Computed values

When N on Ge's site next to a vacancy of Ge in diamond-cubic Ge in Fd-3m (at the measured lattice, charge -2, spin 1/2, about Cs symmetry, nucleus: Ge with 4 Ge at 2.45 to 2.47 Å, 4.28 Å from the atom with the most spin, mean of 2 alike) is calculated with HSE06 (remark: probably depends on the cell's size; sensitive to the k-mesh; the isotropic part lacks core polarization), the ⁷³Ge hyperfine principal value A1 (ordered by increasing magnitude) is -4.21 MHz, the ⁷³Ge hyperfine principal value A2 (ordered by magnitude) is -4.33 MHz and the largest-magnitude principal value of the ⁷³Ge hyperfine tensor is -8.03 MHz.

We ran HSE06 on nitrogen substituting for oxygen complexed with aluminum substituting for germanium in rutile GeO2 in P42/mnm (charge +1, spin 1/2, about C1 symmetry, nucleus: Ge with 5 O at 1.84 to 1.92 Å and 1 N at 1.94 Å, 1.94 Å from the atom with the most spin) (remark: this charge is never the stable one; the isotropic part lacks core polarization) and found that its ⁷³Ge hyperfine principal value A1 (ordered by increasing magnitude) is 13.4 MHz, its ⁷³Ge hyperfine principal value A2 (ordered by magnitude) is 13.5 MHz and its largest-magnitude principal value of the ⁷³Ge hyperfine tensor is 14.7 MHz.